Simulation summary

SnHg$_{5}$Se$_{3}$TeS$_{2}$ in Cm
functional: DFT-PBEsol
density of states within about 0.4 eV of the Fermi energy: 0.261 states/eV per atom

zinc silicon phosphide (ZnSiP$_{2}$) in Pna2$_{1}$
functional: DFT-r2SCAN
computed E$_{g}$: 1.76 eV
expt.: ZnSiP2 (chalcopyrite, I-42d): band gap 2.1 eV

La₃AuN₃ (lanthanum gold nitride) in P4/mmm, uniaxial strain ε = +1.5% along [100]
functional: PET-OMAD-S (machine-learned potential)
cell volume per atom: 18.4 A^3/atom

SrPdZnAs2 in I-4m2
functional: DFT-r2SCAN
density of states within about 0.2 eV of the Fermi energy: 0.448 states/eV per atom

V$_{2}$W$_{3}$Sn in Cmmm
functional: PBEsol+DMFT
largest persistent d-electron local moment in the paramagnet: 0.089 μ_B
instantaneous d-shell moment (maximum over sites): 1.726 μ_B
quasi-particle mass in units of the bare band mass: 1.057

BaPt$_{2}$P in I4$_{1}$/amd, under biaxial strain of +4.5% in the (110) plane
functional: DFT-r2SCAN
cell length a: 5.220 Å
unit cell dimension c: 15.88 Å
ρ: 8.624 g/cm3
average nearest-neighbor distance ⟨d$_{NN}$⟩: 2.638 Å
minimum distance from Ba to its nearest neighbors: 3.426 Å
longest Ba–X distance (X = first-shell neighbor): 3.879 Å

ordered Sn$_{0.25}$Ge$_{0.75}$Te in Pmmm, external pressure of 0.5 GPa
functional: DFT-PBEsol
cell volume per atom: 26.9 A^3/atom

CoPt in P-3m1, in the CoNi lattice
functional: DFT-r2SCAN
computed E$_{g}$: 0.00 eV
expt.: unstrained CoPt (phase not stated): band gap 0 eV (metallic, no gap)

UReB3 in P63/mmc
functional: LDA+SOC
density of states within about 0.2 eV of the Fermi energy: 0.792 states/eV per atom

Ba2Y2Ge2O in I4/mmm
functional: DFT-PBEsol
cell volume per atom: 26.5 A^3/atom

Cd$_{6}$SnS$_{3}$Se$_{4}$ in Cm, under biaxial strain of -1% in the (001) plane
functional: DFT-r2SCAN
cell length a: 17.15 Å
b lattice parameter: 3.956 Å
unit cell dimension c: 9.836 Å
ρ: 6.451 g/cm3
average nearest-neighbor distance ⟨d$_{NN}$⟩: 2.743 Å
minimum distance from Se to its nearest neighbors: 2.723 Å

CdHg2Zn2Te5 in R3m
functional: Stillinger-Weber (force field)
lowest zone-centre optic mode frequency (negative when imaginary): 25.02 1/cm